Calculated properties

| Compound | Space group | Method | Result |
|---|---|---|---|
| rhombohedral Sc2InSe | #166 | r2SCAN | nearest-neighbour bond length d(Sc–Se) 2.69 angstrom; nearest-neighbour bond length d(Sc–In) 3.04 angstrom |
| hexagonal CoNb3Te8 | #187 | r2SCAN+rVV10 | nearest-neighbour bond length d(Co–Te) 2.57 angstrom; nearest-neighbour bond length d(Nb–Te) 2.80 angstrom |